Calculated properties

- Mn on Zr's site in free-standing monolayer 1T-ZrS2: r2SCAN+rVV10 + spin-orbit coupling (remark: such values missed their lab check) transition level above valence band (0/-1) 1.01 eV, transition level below conduction band (0/-1) 0.48 eV, transition level relative to the vacuum level (0/-1) -5.74 eV, transition level above valence band (-1/-2) 1.57 eV, transition level below conduction band (-1/-2) -0.08 eV, transition level relative to the vacuum level (-1/-2) -5.19 eV
- wurtzite GaN [P63mc], Sb on N's site, net spin 1 μB at charge +3 and 2 μB at charge +2: DFT-r2SCAN (remark: the spin is unsure; one charge would lose its carrier to a band; this method missed its lab check) transition level above valence band (+3/+2) -0.46 eV, transition level below conduction band (+3/+2) 2.82 eV
- free-standing 2H-MoTe2 monolayer with Cr at the Te site: r2SCAN+rVV10 (remark: such values missed their lab check) transition level above valence band (+1/0) 0.02 eV, transition level below conduction band (+1/0) 1.15 eV, transition level relative to the vacuum level (+1/0) -5.05 eV, transition level above valence band (0/-1) 0.67 eV, transition level below conduction band (0/-1) 0.51 eV, transition level relative to the vacuum level (0/-1) -4.41 eV
- o-HfO2 [Pca21], tantalum substituting for hafnium (Ta_Hf), net spin 0 μB at charge -3 and 1 μB at charge -4: HISS (remark: this method missed its lab check) transition level above valence band (-3/-4) 6.27 eV, transition level below conduction band (-3/-4) 0.70 eV
- free-standing 2H-WS2 monolayer with Pb at the S site: r2SCAN+rVV10 + spin-orbit coupling (remark: such values missed their lab check) transition level above valence band (+2/+1) -0.93 eV, transition level below conduction band (+2/+1) 2.64 eV, transition level relative to the vacuum level (+2/+1) -6.65 eV, transition level above valence band (+1/0) 0.08 eV, transition level below conduction band (+1/0) 1.63 eV, transition level relative to the vacuum level (+1/0) -5.64 eV
- beta-MoSi2 [P6222], phosphorus interstitial (P_i): DD-RSH-CAM + a hydrogenic model with r2SCAN's band mass (remark: an unsure finite-size correction; a lower state may be missing; this method missed its lab check) transition level above valence band (0/-1) 0.00 eV, transition level below conduction band (0/-1) 0.36 eV
- low quartz (SiO2), carbon interstitial (C_i), net spin 0 μB at charge +2 and 1 μB at charge +1: DFT-r2SCAN (remark: the same atoms are lower as another defect; one charge is never the lowest (negative U); this method missed its lab check) transition level above valence band (+2/+1) 2.02 eV, transition level below conduction band (+2/+1) 4.58 eV
- rutile SnO2, oxygen vacancy (V_O), in its lowest form at each charge: DD-r2SCAN (remark: not checked against measurements) transition level above valence band (+1/0) 3.10 eV, pressure coefficient of the transition level's height above the valence band (+1/0) -8 meV/GPa, pressure coefficient of the transition level's depth below the conduction band (+1/0) 62 meV/GPa
- Ge interstitial in a-SiO2, mean over cells' lowest sites: r2SCAN+rVV10 on r2SCAN geometries (remark: not checked against measurements; a learned potential made the glass) transition level above valence band (+2/+1) 2.22 eV, transition level above valence band (+1/0) 2.95 eV
- 4H-SiC, hydrogen–arsenic complex (H_i–As_Si), in its lowest form at each charge: DD-r2SCAN (remark: the pair may not be bound; its two charges lie on unlike sites or axes; not checked against measurements) transition level above valence band (+2/0) 1.49 eV, pressure coefficient of the transition level's height above the valence band (+2/0) 1 meV/GPa, pressure coefficient of the transition level's depth below the conduction band (+2/0) 2 meV/GPa
- ferroelectric LiNbO3, copper interstitial (Cu_i): G0W0@r2SCAN + r2SCAN relaxation energies (remark: a lower state may be missing; less sure for a partly filled d or f shell; an unsure finite-size correction; the carriers may be the host's own; a charge may not be stable; the host's gap is unsure; the guest may have taken a host atom's site; not converged with the cell's size; not checked against measurements) transition level above valence band (+5/+4) 0.45 eV
- interstitial Ga in p-OSG (SiCOH), CH3/Si = 2/3, mean over cells' lowest sites: DD-PBE0 on r2SCAN geometries (remark: not checked against measurements; the glass is a bond-switching model) transition level above valence band (+2/+1) 2.32 eV, transition level above valence band (+1/0) 6.96 eV